DFT results

## tetragonal Pd2AuBi [P4/mmm]
HSE06 results
calculated electronic band gap E_g with SOC included: 0.00 eV

## Ba5SiAt4 [I4/m]
r2SCAN+rVV10 results
calculated electronic band gap E_g with SOC included: 0.00 eV